{"formula": "an O vacancy near the interface of amorphous Al2O3 on β-Ga2O3(-201)", "case": "3.4 Å into the amorphous Al2O3 from interface 1, at a site bonded to 3 Al", "xc": "HSE06", "remark": "one site in one model; a metastable level; this method missed its lab check", "vertical level above valence band of β-Ga2O3 (charge +1 to 0) [eV]": 4.84, "relaxation energy after the vertical transition (charge +1 to 0) [eV]": 1.21, "vertical level above valence band of β-Ga2O3 (charge 0 to +1) [eV]": 2.09, "relaxation energy after the vertical transition (charge 0 to +1) [eV]": 1.53, "mass-weighted displacement ΔQ between the charge states (+1/0) [amu^½ Å]": 2.9}